ScAgZn2 [Fm-3m], La substituting for Sc, 1 in 8 by r2SCAN → substitutional energy 0.69 eV
δ-MoN [P63mc], Sc substituting for Mo (site 1 of 2), 1 in 16 by PET-OMAD-S (machine-learned potential) → substitutional energy -2.27 eV
ordered Si0.5Sn0.5 [Cm], Al_Sn defect (site 5 of 5), 1 in 15 by PBEsol (remark: doubtful) → substitutional energy 0.20 eV
MgTi4S8 [R-3m], P_S defect (3-fold site), 1 in 32 by PBEsol → substitutional energy 1.86 eV